Simulation summary

compound	symmetry	case	theory	remark	Seebeck coefficient at 900 K (doping 1e+18 per cm³) [μV/K]	Seebeck coefficient at 900 K (doping 1e+19 per cm³) [μV/K]	Seebeck coefficient at 900 K (doping 1e+20 per cm³) [μV/K]	Seebeck coefficient at 900 K (doping 1e+21 per cm³) [μV/K]
Na14Cd2O9	P-3	holes	HSE06 + SOC	The holes are so heavy that they may hop rather than move in bands, which the calculation assumes	934	736	537	339